Simulation summary

compound, case, functional, remark, result
"TiO₂:In,Li (rutile, 2 In_Ti + 2 Li_i in 8 f.u.)", "minimum-energy configuration among those tried, relaxed to σ = 0, SG C2, ideal rutile axes a ≤ b, one domain, 0 K, constant strain", PBEsol, "the same calculation in r2SCAN+rVV10 missed its lab check; the cell is polar, so this may be a frozen ferroelectric's response; undoped rutile TiO2 comes out much too soft", mean static relative permittivity 61.9; static dielectric constant along a 43.1; static permittivity in the b direction 45.7; c-axis static κ 96.9
"P42/nmc-phase HfO₂ whose cation sites are 3.12% Mg and whose O sites are 1.56% vacant, the vacancies compensating the dopant", "on a (001) polar-phase template at -2% epitaxial strain, in its own energetically favored orientation, one Hf₃₁MgO₆₃ quasirandom configuration", PBEsol, "the same calculation in r2SCAN+rVV10 missed its lab check; the tetragonal cell is distorted, and is tetragonal only on average; the cell is held, and may deform if free; functionals disagree widely", "mean static relative permittivity at constant strain 52.9; total (electronic + ionic) out-of-plane dielectric constant at fixed strain, with the fourfold axis normal to the film 19.6; minimum principal value of the static relative permittivity tensor at fixed strain 19.4; second-largest principal static permittivity at constant strain 60.7; largest principal low-frequency dielectric constant, clamped (fixed strain) 78.7"
m-Hf₀.₅Zr₀.₅O₂ (space group P21/c) with substitutional Y at 6.25% of cation sites and F at 3.12% of anion sites, "fully relaxed, single Hf₁₅Zr₁₅Y₂O₆₂F₂ SQS", r²SCAN, -, "mean static relative permittivity at constant strain 18.5; minimum principal value of the static relative permittivity tensor at fixed strain 15.6; second-largest principal static permittivity at constant strain 19.1; largest principal low-frequency dielectric constant, clamped (fixed strain) 20.7"
Sn-doped monoclinic HfO₂ (P21/c) with 37.5% of cation sites substituted, "fully relaxed, single Hf₂₀Sn₁₂O₆₄ SQS", LDA, the monoclinic phase is strongly distorted, "mean static relative permittivity at constant strain 19.2; minimum principal value of the static relative permittivity tensor at fixed strain 14.2; second-largest principal static permittivity at constant strain 18.6; largest principal low-frequency dielectric constant, clamped (fixed strain) 24.8"
Si-doped monoclinic ZrO₂ (P21/c) with 6.25% of cation sites substituted, "on a (111) polar-phase template at -2% epitaxial strain, in its own energetically favored orientation, one Zr₃₀Si₂O₆₄ quasirandom configuration", r²SCAN, not checked against measurements; the monoclinic phase is strongly distorted, "mean static relative permittivity at constant strain 22.0; clamped out-of-plane static permittivity, long axis ≈55° and twofold axis ≈55° from the film normal, normal within its acute angle 20.2; ε∞ (mean) 4.74; minimum principal value of the static relative permittivity tensor at fixed strain 16.7; second-largest principal static permittivity at constant strain 21.6; largest principal low-frequency dielectric constant, clamped (fixed strain) 27.6"
polar Pca2₁ HfO₂ containing Fe on 12.5% of cation sites together with compensating O-site vacancies on 3.12% of O sites, "fully relaxed, single Hf₂₈Fe₄O₆₂ SQS", r²SCAN+rVV10, -, "mean static relative permittivity at constant strain 23.1; εa at fixed strain (static, long axis) 20.4; ε22(0), electronic plus ionic, at fixed strain 23.1; static k value along the polar c axis at fixed strain 26.0"
polar orthorhombic (Pca21) Hf0.5Zr0.5O2 with Al on 6.25% of the cation sites and compensating vacancies on 1.56% of the O sites, "(001) film at -1% biaxial strain, one quasi-random Hf15Zr15Al2O63 cell", LDA, not checked against measurements, "mean static relative permittivity at constant strain 23.9; clamped out-of-plane dielectric constant of the film (static) 27.5; ε∞ (mean) 5.22; εa at fixed strain (static, long axis) 19.9; ε22(0), electronic plus ionic, at fixed strain 24.3; static k value along the polar c axis at fixed strain 27.5"
polar Pca2₁ HfO₂ containing Gd on 6.25% of cation sites together with compensating O-site vacancies on 1.56% of O sites, "(111) epitaxial film, -1% biaxial strain, alloy modeled by one Hf₃₀Gd₂O₆₃ SQS", r²SCAN, not checked against measurements, "mean static relative permittivity at constant strain 21.2; clamped out-of-plane dielectric constant of the film (static) 21.8; ε∞ (mean) 4.67; εa at fixed strain (static, long axis) 18.8; ε22(0), electronic plus ionic, at fixed strain 22.6; static k value along the polar c axis at fixed strain 22.2"